RhNiSr3O6 (space group R-3c)
functional: HSE06
maximum magnitude of the atomic-sphere moment μ(Ni): 1.69 μB
maximum magnitude of the atomic-sphere moment μ(Rh): 0.57 μB

U2CmO6 (space group Cc)
functional: HSE06
maximum magnitude of the sphere-integrated Cm moment: 6.49 μB
maximum magnitude of the atomic-sphere moment μ(U): 1.67 μB

CoTeI (space group Pmmn)
functional: HSE06
maximum magnitude of the atomic-sphere moment μ(Co): 0.88 μB

Sr2MnAlO5 (space group Ima2)
functional: HSE06
maximum magnitude of the atomic-sphere moment μ(Mn): 3.28 μB

Ag2NiF4 (space group Pbam)
functional: HSE06
maximum magnitude of the atomic-sphere moment μ(Ni): 1.75 μB

(NH4)2VF5 (space group Pnma)
functional: HSE06
maximum magnitude of the atomic-sphere moment μ(V): 1.52 μB

NbMgBa2O6 (space group Fm-3m)
functional: HSE06
maximum magnitude of the atomic-sphere moment μ(O): 0.18 μB

TiHf2ScN4 (space group P2/m)
functional: HSE06
maximum magnitude of the atomic-sphere moment μ(Ti): 0.62 μB

FeCo3La4O12 (space group P-1)
functional: HSE06
maximum magnitude of the atomic-sphere moment μ(Fe): 3.96 μB
maximum magnitude of the atomic-sphere moment μ(Co): 3.04 μB
maximum magnitude of the atomic-sphere moment μ(O): 0.14 μB

Rh2BiCaO6 (space group R3)
functional: HSE06
maximum magnitude of the atomic-sphere moment μ(Rh): 0.15 μB
maximum magnitude of the atomic-sphere moment μ(O): 0.14 μB

RuCs3Cl6 (space group C2/m)
functional: HSE06
maximum magnitude of the atomic-sphere moment μ(Ru): 0.77 μB

CoLi2P2O7 (space group C2/c)
functional: HSE06
maximum magnitude of the atomic-sphere moment μ(Co): 2.58 μB

PaKCsF6 (space group P-31c)
functional: HSE06
maximum magnitude of the atomic-sphere moment μ(Pa): 0.79 μB

Mn2CaBa4O9 (space group P321)
functional: HSE06
maximum magnitude of the atomic-sphere moment μ(Mn): 2.63 μB

Ni2CeSrP2 (space group P-3m1)
functional: HSE06
maximum magnitude of the atomic-sphere moment μ(Ce): 0.44 μB
maximum magnitude of the atomic-sphere moment μ(Ni): 0.22 μB

CrAc2CeO6 (space group Fm-3m)
functional: HSE06
maximum magnitude of the atomic-sphere moment μ(Cr): 2.38 μB
maximum magnitude of the atomic-sphere moment μ(Ce): 0.87 μB